Computed values

With r2SCAN, we obtain for a Ti–H defect pair (Ti_Hf–H_i) in baddeleyite-type HfO2 (N↑ − N↓ equivalent to 0 μB at q = -1 and 1 μB at q = -2, higher-lying local minimum at q = -2) (remark: one charge is never the lowest (negative U); the pair isn't bound at some charges; from an extrapolated curve; such barriers missed their lab check, and real ones can be far lower) a classical barrier for electron capture at charge state -1 (configuration-coordinate diagram) of 0.02 eV and a Marcus barrier for electron capture in charge state -1 of 0.02 eV. Calculations on a Hf–vacancy defect pair (Hf_Al–v_N) in wurtzite AlN (overall spin moment 2 μB when the defect charge is 0, 1 μB when it is -1) with r2SCAN (remark: from an extrapolated curve; such barriers missed their lab check, and real ones can be far lower) yield a classical barrier for electron capture at charge state 0 (configuration-coordinate diagram) of 0.10 eV.